{"formula": "near-interface Ga dangling bond with three N back-bonds at SiO2 on both polar faces of Al0.25Ga0.75N", "case": "0.6 Å into the Al0.25Ga0.75N from interface 1, the metal face, (0001), of Al0.25Ga0.75N against SiO2, total charge 0, reaction: among the atoms of Ga-H + H2O, a step that breaks Ga-H, Ga-O and O-H and forms Al-O, Ga-O and H-H", "xc": "HISS", "remark": "one path at one site in one model; may include a change elsewhere in the stack; not checked against measurements", "energy of the initial state with respect to a lone neutral passivated site and a free H2O molecule [eV]": -1.60, "E_final − [E(isolated neutral passivated site) + E(H2O, gas)] [eV]": -0.46}